Calculated properties

[a mean-field microkinetic model on optB88-vdW//rev-vdW-DF2 (worse than guessing on published processes)] thermal ALD of Ir on Ir(100) from Ir(CH2CHCHCH2)Cp, then NH3, doses: 10 Pa for 2 s then 100 Pa for 10 s, with 5 s purges (remark: this model missed its lab check; the model has no sink for the precursor's carbon, so any that stays limits growth; no growth of Ir, with solid C favoured; that may be false, as this functional puts deposition too far uphill): net Ir loading per cycle at T = 100 °C = 0.00 atoms/nm², net Ir loading per cycle at T = 200 °C = 0.00 atoms/nm², net Ir loading per cycle at T = 300 °C = 0.0063 atoms/nm²